Computed values

(010) Co4Al5Si surface (space group C2/m), 7.9 Å thick by r2SCAN-L (remark: doubtful: it includes the strain energy of another functional's geometry) => surface energy per unit area 1.82 J/m²
Co3Ni8 (space group C2/m), (100) surface, 3.8 Å film by DFT-HSE06 => net magnetization 1.20 Bohr magnetons per atom